Calculations on TiO$_{2}$:Al,F (rutile, 1 Al_Ti + 1 F_O in 8 f.u.) (lowest arrangement found, (101) film clamped to the lattice of IrO2, space group P1) with DFT (LDA) (remark: not checked against measurements; for one orientation of the dopants) yield a strain energy with respect to the stress-free structure of 5.8 meV per formula unit, a mean in-plane stress σ$_{∥}$ (tension positive) of -1.8 GPa, an in-plane strain ε$_{∥}$ applied via the basal lattice parameter (> 0 for tension) of -2.15 % and an in-plane strain ε$_{∥}$ applied via c (> 0 for tension) of 7.73 %.